Calculated properties

Calculations on ZrVCSi [P-3m1] with PBEsol yield a resistivity at 300 K of 24.9 μΩ cm.
Calculations on intermetallic Ru<sub>5</sub>Cu<sub>3</sub> [Amm2] with r2SCAN yield a resistivity at 300 K of 57.0 μΩ cm.
Calculations on V3Re5 [P4/mmm] with r2SCAN yield a resistivity at 300 K of 17.9 μΩ cm.
With r2SCAN, we obtain for W2N [Pnnm] (on the lattice of Nb2N) a resistivity at 300 K of 67.0 μΩ cm. Measurements on unstrained W2N (β, Fm-3m) find a resistivity of 71 μΩ cm (298 K).
Calculations on Y<sub>2</sub>NiN<sub>2</sub> (yttrium nickel nitride) [I4/mmm] with r2SCAN (remark: doubtful) yield a resistivity at 300 K of 30.6 μΩ cm.
With r2SCAN, we obtain for intermetallic ZrTa<sub>5</sub> [Cmmm] (remark: doubtful) a resistivity at 300 K of 48.4 μΩ cm.
With r2SCAN, we obtain for BaAl2 [Fd-3m] a resistivity at 300 K of 33.2 μΩ cm.
With r2SCAN, we obtain for strontium pernitride [I4/mmm] a resistivity at 300 K of 13.5 μΩ cm.
Calculations on TaZrN<sub>2</sub> (tantalum zirconium nitride) [P-62m] with r2SCAN yield a resistivity at 300 K of 31.0 μΩ cm.
Calculations on W2GaSi3 [P4mm] with r2SCAN yield a resistivity at 300 K of 22.2 μΩ cm.
Calculations on WNbSi<sub>4</sub> (tungsten niobium silicide) [P4/nmm] with r2SCAN yield a resistivity at 300 K of 17.8 μΩ cm.
With r2SCAN, we obtain for LiYAl4 [P-3m1] a resistivity at 300 K of 31.9 μΩ cm.